Calculated properties

intermetallic TiTaMo [P3m1, no. 156]
functional: derived from r2SCAN, and from the RPA on the lowest face (on RPBE's orbitals, with r2SCAN's relaxation)
Gb/γs with b the interatomic spacing and γs from the RPA: 6.1

GdBi16CrGe14Te48 [P31m, no. 157]
functional: r2SCAN+rVV10
remark: the magnetic order is undecided
magnetization M: 0.1 μB/atom

cubic YHO [F-43m, no. 216]
functional: r2SCAN meta-GGA
density: 4.79 g/cc
decomposition energy (negative if stable): -33 meV per atom
E_coh per atom: 5.60 eV atom⁻¹

LaO(NO3) [P-62m]
functional: r2SCAN meta-GGA
magnetization M: 0.0 μB/atom

Cs3B11CH2 [I4mm]
functional: r2SCAN+rVV10
shear modulus: 31 GPa
modulus of elasticity: 80 GPa

Ag15Ge2P15N32 [I-4, no. 82]
functional: HSE06 hybrid DFT
calculated electronic band gap Eg with SOC included: 3.02 eV
density: 6.23 g/cc
decomposition energy (negative if stable): 175 meV per atom

gadolinium aluminum oxide Gd3Al5O12 [Ia-3d, no. 230]
functional: r2SCAN meta-GGA
bulk modulus: 185 GPa

Ta5Nb3C4 [P3m1], neutral C vacancy
functional: r2SCAN meta-GGA
total magnetic moment change ΔM upon vacancy formation: 0.00 μB

kotoite-type Cd3(BO3)2, interstitial hydrogen atom
functional: the study of a defect (r2SCAN, against HSE06's band edges)
energy of formation of the defect with the Fermi energy at the gap centre, in the growth limit that favours it: 0.45 eV

ordered Sc0.25Al0.75N [Amm2, no. 38]
functional: r2SCAN meta-GGA
density: 3.31 g/cc
decomposition energy (negative if stable): 201 meV per atom
E_coh per atom: 5.82 eV atom⁻¹

lanthanum ruthenium silicide LaRu2Si2 [I4/mmm, no. 139]
functional: r2SCAN meta-GGA
magnetization M: 0.0 μB/atom

titanium niobium oxide TiNb2O3 [P4/mmm, no. 123]
functional: r2SCAN meta-GGA
V/N: 12 Å3/atom

intermetallic Ba2MnCu2 [P3m1, no. 156]
functional: r2SCAN+rVV10
density: 4.99 g/cc
E_coh per atom: 3.17 eV atom⁻¹
DOS(EF): 0.837 per eV per atom

tantalum vanadium oxide TaV2O6 [P42/mnm, no. 136]
functional: r2SCAN+U
V/N: 11 Å3/atom

zinc-blende Ge0.5Si0.5, start: r²SCAN
functional: G0W0 from r2SCAN
smallest direct quasiparticle gap from G0W0 on top of r2SCAN: 2.61 eV
offset of the smallest direct gap above the band gap in G0W0 starting from r2SCAN: 1.35 eV

Ti3GeO8 [P-4m2, no. 115]
functional: an optimally tuned hybrid (PBE-based)
tuned percentage of short-range HF exchange: 24.1 %
mean-square spread of the Wannier orbital chosen for optimal tuning: 0.95 Å²